crystal & symmetry & system & functional & result \\
\hline
Sr3PbSe4 & I4/mmm, tetragonal & (001) face & r2SCAN+rVV10 & surface energy 0.47 J/m² \\
Nb3PtC2 & P63/mmc, hexagonal & - & DFT (PBEsol) & shear modulus μ 97 GPa; E-modulus 259 GPa \\
BaLa2O4 & Cmcm, orthorhombic & (130) face & r2SCAN meta-GGA & E_vac − E_VBM 3.68 eV \\
LaBi2CuO4Br2 & C222, orthorhombic & (010) face & the study of adsorption in HSE06 (starting from r2SCAN's structures) & E_ads of CO (HSE06) -0.76 eV \\
BaHf15O31 & P1, triclinic & - & r2SCAN meta-GGA & formation enthalpy -3.69 eV/atom \\
chalcopyrite BeGeP2 & - & (110) face & r2SCAN meta-GGA & E_vac − E_VBM 5.64 eV \\
Ag2Mg7SnTe10 & P2, monoclinic & (111) face & r2SCAN+rVV10 & surface energy 0.45 J/m² \\
ZrAg6Al2 & I4/mmm & - & DFT (PBEsol) & calculated band gap 0.00 eV \\